We ran PET-OMat-S (machine-learned potential) on CaSnS2 [P4/nmm] (Pmn2₁ symmetry before optimization) and found that its formation energy is -1.28 eV/atom. When SbSe2 [P63/mmc] is calculated with r2SCAN+rVV10 (remark: doubtful: it includes the strain energy of another functional's geometry), the formation energy is 0.02 eV/atom. We ran LDA on Mg2La3YO8 [Amm2] and found that its formation energy is -3.51 eV/atom. When VW3S4Se4 [Imm2] is calculated with HSE06+D3(BJ), the formation energy is -0.84 eV/atom. We ran SCAN on Al2Hf2O7 [C2/m] (remark: doubtful: it includes the strain energy of another functional's geometry) and found that its formation energy is -3.43 eV/atom. We ran r²SCAN on Cu2HgSnTe4 [I-4] (remark: doubtful: it includes the strain energy of another functional's geometry) and found that its formation energy is -0.19 eV/atom. We ran OFR2 on Cu5Fe [Cmmm] (remark: doubtful: it includes the strain energy of another functional's geometry) and found that its formation energy is 0.12 eV/atom. We ran SCAN on MgMnCu4Zn2 [P4/mmm] (remark: doubtful: it includes the strain energy of another functional's geometry) and found that its formation energy is -0.11 eV/atom. When MgZnO2 [Pm] is calculated with MACE-MPA-0 (machine-learned potential), the formation energy is -2.17 eV/atom. When TiNbAs [P4/nmm] is calculated with HSE06, the formation energy is -0.59 eV/atom. When NbSn2Se2Te4 [P3m1] is calculated with r²SCAN (remark: doubtful: it includes the strain energy of another functional's geometry), the formation energy is -0.19 eV/atom. We ran PBEsol on MgVS2 [C2/m] and found that its formation energy is -1.08 eV/atom. We ran rVV10 on Li2CdGe [Fm-3m] and found that its formation energy is -0.25 eV/atom. We ran MACE-MPA-0 (machine-learned potential) on NbMnNiAl [F-43m] and found that its formation energy is -0.29 eV/atom. When KSmS2 [R-3m] is calculated with SCAN+rVV10, the formation energy is -2.06 eV/atom. We ran PBEsol on MnPt2Sb [Fm-3m] and found that its formation energy is -0.17 eV/atom.